## amorphous ternary oxide containing gallium and zinc in a mole ratio of 1 to 5, O vacancy (charge +1; the missing O was bonded to 1 Ga and 2 Zn; nearest metals Ga at 1.8 Å, Zn at 1.9 Å, Zn at 2.6 Å, Zn at 2.8 Å and Zn at 2.9 Å)
LAK on r²SCAN geometries results
remark: not checked against measurements; a learned potential made the glass; this form is never the stable one in HSE06
In, Ga and H hyperfine-induced ESR width (SD of the full spectrum about its centre): 69.6 mT
second-moment width √M2 of the full In, Ga and H ESR hyperfine envelope omitting the nucleus with the largest share of M2: 0.8 mT
spin participation number divided by the number of atoms in the cell (N ≈ 150): 0.048